crystal  space group  case  functional  remark  result
Ta₂Nb₉  C2/m, No. 12  (0 0 1) slab, 18.6 Å thin film  HSE  -  DOS within ~0.2 eV of E_F 1.064 states/eV per atom
CrTaC₂  P4/mmm, No. 123  (1 1 0) slab, 10.8 Å thin film  r²SCAN  -  DOS within ~0.2 eV of E_F 0.374 states/eV per atom; spin polarization around the Fermi energy 58.74 %; largest on-site spin moment 2.481 μ_B
VSnO₂  R3̄m, No. 166  (112̄0) slab, 4.6 Å thin film  GGA-PBEsol  -  DOS within ~0.2 eV of E_F 0.468 states/eV per atom; spin polarization around the Fermi energy 90.85 %; largest on-site spin moment 1.590 μ_B
Ti₄MnIr  -  slab cut parallel to the (110) plane, roughly 8 Å in thickness, outermost Ir sites occupied by Cu  HISS  -  DOS within ~0.2 eV of E_F 0.514 states/eV per atom
MgRh5Zn4  P4/mmm  (110) surface, 8.5 Å film  HSE  doubtful  DOS within ~0.2 eV of E_F 0.359 states/eV per atom
Sr2AuAl  R3m  (11-20) surface, 9.0 Å film  GGA-PBEsol  -  DOS within ~0.2 eV of E_F 0.886 states/eV per atom
Y3Rh2Au3  P-62m  -  HSE  -  DOS within ~0.2 eV of E_F 0.375 states/eV per atom
La₆RhCo₂  P3̄1m, No. 162  (112̄0) slab, 3.5 Å thin film  r2SCAN+rVV10  -  DOS within ~0.2 eV of E_F 1.104 states/eV per atom
Nb₂WMoC₄  P3m1, No. 156  (112̄0) slab, 5.9 Å thin film  GGA-PBEsol  -  DOS within ~0.2 eV of E_F 0.645 states/eV per atom
CaY₂O₂  I4/mmm, No. 139  (1 0 0) slab, 9.7 Å thin film  HSE  doubtful  DOS within ~0.2 eV of E_F 0.467 states/eV per atom
Mn2CoAl  P4mm  (110) surface, 4.0 Å film  HSE  -  DOS within ~0.2 eV of E_F 0.340 states/eV per atom; largest on-site spin moment 4.098 μ_B
TiAgAl₂  I4̄m2, No. 119  -  HSE12  -  DOS within ~0.2 eV of E_F 0.562 states/eV per atom; mean Fermi velocity ⟨v_F⟩ 5.602 10⁵ m/s
ScCoPdAl  F-43m  (110) surface, 8.7 Å film  mBEEF  -  DOS within ~0.2 eV of E_F 0.413 states/eV per atom; spin polarization around the Fermi energy 19.09 %; largest on-site spin moment 1.424 μ_B
Ca₂GaAl₂  C2/m, No. 12  (0 1 0) slab, 4.5 Å thin film  HSE03  -  DOS within ~0.2 eV of E_F 0.462 states/eV per atom
Nb₆MoRu  I4/mmm, No. 139  (1 0 0) slab, 6.8 Å thin film  r²SCAN  doubtful  DOS within ~0.2 eV of E_F 0.990 states/eV per atom
TiMoC  R3m, No. 160  (112̄0) slab, 4.5 Å thin film  MS-PBEl  -  DOS within ~0.2 eV of E_F 0.989 states/eV per atom
Zr₄CoNi  I422, No. 97  (1 0 0) slab, 12.7 Å thin film  HSE  -  DOS within ~0.2 eV of E_F 0.879 states/eV per atom
LaIrGa3  I4mm  -  r²SCAN  -  DOS within ~0.2 eV of E_F 0.550 states/eV per atom
Hf2Zn2Ga  Cmmm  (110) surface, 8.0 Å film  HSE12+SOC  -  DOS within ~0.2 eV of E_F 0.572 states/eV per atom
Pt₃Ni₂Al  Cmmm, No. 65  (0 1 0) slab, 11.6 Å thin film  r²SCAN  -  DOS within ~0.2 eV of E_F 0.731 states/eV per atom; spin polarization around the Fermi energy -61.78 %; largest on-site spin moment 1.190 μ_B
Sc₆As₅Se  C2/m, No. 12  (0 1 0) slab, 17.2 Å thin film  GGA-PBEsol  -  DOS within ~0.2 eV of E_F 0.301 states/eV per atom
BaNi3  R-3m  (11-20) surface, 10.2 Å film  HSE  doubtful: the cells may be in different spin or electronic states, so their differences needn't come from the stated change  DOS within ~0.2 eV of E_F 0.421 states/eV per atom
TiAu₄  I4/m, No. 87  (1 0 1) slab, 10.1 Å thin film  r²SCAN  -  DOS within ~0.2 eV of E_F 0.577 states/eV per atom
Sc₅Ru₄In  P4/mmm, No. 123  (1 0 1) slab, 9.4 Å thin film  vdW-DF2  doubtful  DOS within ~0.2 eV of E_F 0.811 states/eV per atom
Ge₂Si₃C₅  Imm2, No. 44  isolated sheet, 1L  LDA  -  DOS within ~0.2 eV of E_F 0.129 states/eV per atom
CaAu₂Al  R3̄m, No. 166  -  r2SCAN+D3(BJ)-ATM  -  DOS within ~0.2 eV of E_F 0.420 states/eV per atom; mean Fermi velocity ⟨v_F⟩ 8.435 10⁵ m/s
La2NBi  P4/nmm  (100) surface, 11.9 Å film  BEEF-vdW  -  DOS within ~0.2 eV of E_F 0.166 states/eV per atom
Sc2PtPd  Fm-3m  -  MS-PBEl  -  DOS within ~0.2 eV of E_F 0.579 states/eV per atom; mean Fermi velocity ⟨v_F⟩ 6.539 10⁵ m/s
RhPt₄Al₅  P4/m, No. 83  (1 0 1) slab, 11.3 Å thin film  r2SCAN+SOC  -  DOS within ~0.2 eV of E_F 0.365 states/eV per atom
MnRhTe  F4̄3m, No. 216  (1 1 0) slab, 4.3 Å thin film  WC  -  DOS within ~0.2 eV of E_F 0.827 states/eV per atom; spin polarization around the Fermi energy 90.78 %; largest on-site spin moment 3.959 μ_B
HfNb₆Mo₂  -  slab cut parallel to the (001) plane, around 9 Å in thickness, indices relative to the ordered structure's axes, outermost Nb exchanged for V  HSE  -  DOS within ~0.2 eV of E_F 0.786 states/eV per atom
MgCo4Ge6  I-42m  (001) surface, 8.6 Å film  vdW-DF3-opt2  doubtful: the average over energy may be far from the value at the Fermi level itself, and can even change the other way  DOS within ~0.2 eV of E_F 0.402 states/eV per atom